First-principles data

## (010) 180° DW in polar Pca21-phase ZrO2, with the tetragonal pattern reversed and the polar layers in register, which is locally Pbca, strained across the polar axis by +3% along a and 0% along b
r2SCAN+rVV10 results
Zr mean bond length (domain interior): 2.177 Å
average bond length of Zr at the domain wall: 2.173 Å
mean bond length of Zr at the moving wall's transition state: 2.164 Å